Computed values

[PET-OMat-S (machine-learned potential)] WC-type TaC: min. optical phonon freq. at Γ (imag. as negative) = 413.7 1/cm
[HSE06] ThCr2Si2-type SrCo2Si2 in I4/mmm: min. optical phonon freq. at Γ (imag. as negative) = 154.5 1/cm